1. BaSr2As2 (space group P-3m1): PBEsol G_VRH 15.28 GPa, Hill Young's modulus E_H 39.42 GPa, elastic stiffness constant C11 59.40 GPa, elastic stiffness constant C12 28.67 GPa, elastic stiffness constant C13 26.26 GPa, elastic stiffness constant C44 26.59 GPa
2. InAl4Sb3As2 (space group R3m): SevenNet-0 (machine-learned potential) G_VRH 19.51 GPa, Hill Young's modulus E_H 51.74 GPa, elastic stiffness constant C11 77.31 GPa, elastic stiffness constant C12 36.61 GPa, elastic stiffness constant C13 34.44 GPa, elastic stiffness constant C33 81.44 GPa
3. MoPd5 intermetallic (space group P-62m, no. 189): PET-OMAD-S (machine-learned potential) G_VRH 72.06 GPa, Hill Young's modulus E_H 195.2 GPa, elastic stiffness constant C11 326.7 GPa, elastic stiffness constant C12 177.9 GPa, elastic stiffness constant C13 155.8 GPa, elastic stiffness constant C33 381.9 GPa
4. ordered Ca2MgSb1.5As0.5 (space group Cm, no. 8): PBEsol G_VRH 22.79 GPa, Hill Young's modulus E_H 57.11 GPa, polycrystalline Poisson's ratio ν (Hill average) 0.253, longitudinal sound velocity v_l (polycrystalline) 4.250 km/s, transverse sound velocity v_t of the polycrystalline aggregate 2.444 km/s
5. BaNbP2O8 (space group C2/m, no. 12): MACE-MPA-0 (machine-learned potential) G_VRH 30.01 GPa, Hill Young's modulus E_H 77.43 GPa, polycrystalline Poisson's ratio ν (Hill average) 0.290, longitudinal sound velocity v_l (polycrystalline) 5.183 km/s, transverse sound velocity v_t of the polycrystalline aggregate 2.819 km/s, Debye temperature from elastic wave velocities 376.4 K
6. Zn2PbSiSbP3 (space group P1, no. 1): PBEsol G_VRH 34.48 GPa, Hill Young's modulus E_H 88.31 GPa, polycrystalline Poisson's ratio ν (Hill average) 0.281, longitudinal sound velocity v_l (polycrystalline) 4.633 km/s, transverse sound velocity v_t of the polycrystalline aggregate 2.559 km/s, Debye temperature from elastic wave velocities 299.0 K
7. cadmium platinum hydride (CdPtH6) (space group R-3, no. 148): SevenNet-l3i5 (machine-learned potential) G_VRH 3.56 GPa, Hill Young's modulus E_H 10.06 GPa, elastic stiffness constant C11 27.12 GPa, elastic stiffness constant C12 12.51 GPa, elastic stiffness constant C13 13.46 GPa, elastic stiffness constant C33 40.44 GPa
8. PdPt5Ag2 intermetallic (space group Immm, no. 71): EAM (force field) G_VRH 63.59 GPa, Hill Young's modulus E_H 175.8 GPa, highest phonon frequency at q = 0 for the cell used in the calculation 219.2 cm^-1, mixing enthalpy with respect to Cmmm Pd3Ag and Cmmm Pt3Ag 19.22 meV/atom, polycrystalline Poisson's ratio ν (Hill average) 0.382, longitudinal sound velocity v_l (polycrystalline) 4.309 km/s
9. ordered CaI0.5Cl1.5 (space group Cm, no. 8): HSE06+D3(BJ) G_VRH 9.48 GPa, Hill Young's modulus E_H 24.12 GPa, highest phonon frequency at q = 0 for the cell used in the calculation 281.0 cm^-1, mixing enthalpy with respect to R-3m CaI2 and R-3m CaCl2 17.98 meV/atom, polycrystalline Poisson's ratio ν (Hill average) 0.273
10. zirconium ruthenium rhodium boride (ZrRuRh2B) (space group P4/mmm, no. 123): MACE-MPA-0 (machine-learned potential) G_VRH 102.3 GPa, Hill Young's modulus E_H 267.3 GPa, elastic stiffness constant C11 419.7 GPa, elastic stiffness constant C12 129.1 GPa, elastic stiffness constant C13 138.6 GPa, elastic stiffness constant C33 420.4 GPa
11. indium gallium aluminum phosphide (In3Ga2AlP6) (space group P-4m2, no. 115): GFN1-xTB (tight binding) G_VRH 30.73 GPa, Hill Young's modulus E_H 80.70 GPa, elastic stiffness constant C11 118.7 GPa, elastic stiffness constant C12 40.88 GPa, elastic stiffness constant C13 57.43 GPa, elastic stiffness constant C33 98.86 GPa
12. NbIrAgAl intermetallic (space group F-43m, no. 216): PET-OMat-S (machine-learned potential) G_VRH 20.68 GPa, Hill Young's modulus E_H 59.78 GPa, elastic stiffness constant C11 187.2 GPa, elastic stiffness constant C12 178.3 GPa, elastic stiffness constant C44 49.62 GPa, polycrystalline Poisson's ratio ν (Hill average) 0.445
13. rock-salt CaSe (space group Fm-3m): PBEsol G_VRH 34.85 GPa, Hill Young's modulus E_H 85.54 GPa, elastic stiffness constant C11 118.8 GPa, elastic stiffness constant C12 18.96 GPa, elastic stiffness constant C44 27.31 GPa, highest phonon frequency at q = 0 for the cell used in the calculation 198.5 cm^-1
14. MgCu2Sn (space group P4/mmm): PET-OMAD-S (machine-learned potential) G_VRH 30.19 GPa, Hill Young's modulus E_H 80.71 GPa, elastic stiffness constant C11 135.5 GPa, elastic stiffness constant C12 45.82 GPa, elastic stiffness constant C13 66.04 GPa, elastic stiffness constant C33 115.1 GPa
15. hafnium niobium molybdenum carbide (HfNb2MoC4) (space group P2/m, no. 10): PET-OMat-S (machine-learned potential) G_VRH 168.7 GPa, Hill Young's modulus E_H 421.3 GPa, polycrystalline Poisson's ratio ν (Hill average) 0.249, longitudinal sound velocity v_l (polycrystalline) 7.381 km/s, transverse sound velocity v_t of the polycrystalline aggregate 4.268 km/s, Debye temperature from elastic wave velocities 626.8 K
16. HfTiNbAu intermetallic (space group P4mm, no. 99): PET-OMat-S (machine-learned potential) G_VRH 43.35 GPa, Hill Young's modulus E_H 117.5 GPa, elastic stiffness constant C11 167.9 GPa, elastic stiffness constant C12 135.4 GPa, elastic stiffness constant C13 107.0 GPa, elastic stiffness constant C33 178.5 GPa
17. Rb2InScS4 (space group P-3m1): PET-MAD-S 1.6 (machine-learned potential) G_VRH 27.10 GPa, Hill Young's modulus E_H 68.79 GPa, elastic stiffness constant C11 87.57 GPa, elastic stiffness constant C12 36.50 GPa, elastic stiffness constant C13 25.74 GPa, elastic stiffness constant C33 95.94 GPa
18. barium gallium tantalum oxide (Ba2GaTaO6) (space group Fm-3m, no. 225): MACE-MPA-0+D3(BJ) (machine-learned potential) G_VRH 85.20 GPa, Hill Young's modulus E_H 216.0 GPa, elastic stiffness constant C11 234.9 GPa, elastic stiffness constant C12 114.7 GPa, elastic stiffness constant C44 107.7 GPa, polycrystalline Poisson's ratio ν (Hill average) 0.267
19. ordered NbSe0.75S0.25 (space group P-6m2, no. 187): PET-OMAD-S (machine-learned potential) G_VRH 67.58 GPa, Hill Young's modulus E_H 176.7 GPa, elastic stiffness constant C11 200.3 GPa, elastic stiffness constant C12 103.1 GPa, elastic stiffness constant C13 135.8 GPa, elastic stiffness constant C33 258.1 GPa
20. CdY2Ag intermetallic (space group Fm-3m, no. 225): PET-OMAD-S (machine-learned potential) G_VRH 21.96 GPa, Hill Young's modulus E_H 59.05 GPa, elastic stiffness constant C11 78.55 GPa, elastic stiffness constant C12 55.78 GPa, elastic stiffness constant C44 34.02 GPa, polycrystalline Poisson's ratio ν (Hill average) 0.345
21. ordered Ru2ZnSn0.5Ge0.5 (space group P4/mmm, no. 123): SevenNet-l3i5 (machine-learned potential) G_VRH 39.23 GPa, Hill Young's modulus E_H 110.2 GPa, elastic stiffness constant C11 249.2 GPa, elastic stiffness constant C12 151.7 GPa, elastic stiffness constant C13 171.4 GPa, elastic stiffness constant C33 239.1 GPa
22. RbK2Cu3AsP (space group R3m, no. 160): MACE-MPA-0 (machine-learned potential) G_VRH 10.39 GPa, Hill Young's modulus E_H 26.78 GPa, highest phonon frequency at q = 0 for the cell used in the calculation 339.3 cm^-1, mixing enthalpy with respect to R-3m RbK2Cu3As2 and R-3m RbK2Cu3P2 6.773 meV/atom, polycrystalline Poisson's ratio ν (Hill average) 0.289, longitudinal sound velocity v_l (polycrystalline) 3.053 km/s
23. Ca3Mg2Cu2As4 (space group P-3m1): PET-OMat-S+D3(BJ) (machine-learned potential) G_VRH 43.67 GPa, Hill Young's modulus E_H 106.5 GPa, elastic stiffness constant C11 143.1 GPa, elastic stiffness constant C12 45.10 GPa, elastic stiffness constant C13 34.22 GPa, elastic stiffness constant C33 81.18 GPa
24. GaAl2BAs4 (space group R3m, no. 160): PBEsol G_VRH 45.50 GPa, Hill Young's modulus E_H 114.5 GPa, elastic stiffness constant C11 137.9 GPa, elastic stiffness constant C12 45.67 GPa, elastic stiffness constant C13 41.70 GPa